Simulation summary

r2SCAN run on TaMo4 [I4/mmm] finished: mean E_vac for a set of vacancies = 3.78 eV
r2SCAN run on CuZr32Te31 [Cm] (remark: the magnetic order is undecided) finished: magnetic moment = 0.00 μB/atom
r2SCAN run on Ca2MnN3 [No. 64] finished: magnetic moment = 0.00 μB/atom
r2SCAN run on Co2Al [No. 164] finished: mean E_vac for a set of vacancies = 1.25 eV